When interstitial H near the interface of SiO2 on GaN(1-100) (1.3 Å into the GaN from interface 2, bonded to 1 N at charge +1, bonded to 3 Ga at charge -1) is calculated with HSE06 (remark: one site in one model; a metastable level; the H stays a proton, with its electrons on the stack's own atoms; this method missed its lab check), the vertical charge transition level above the GaN VBM (charge 0 → +1) is 1.74 eV, the reorganisation energy released in charge state +1 after vertical charge transition from 0 is 1.37 eV and the ΔQ between the relaxed geometries of charge states +1 and 0 is 4.8 amu^½ Å.